Calculated properties

LAK gives Na₈TiSiO₈ (P1, no. 1) (remark: doubtful: it includes the strain energy of another functional's geometry) a formation energy referenced to the P-1 phases of Na₄SiO₄ and Na₄TiO₄ of 5.135 meV/atom.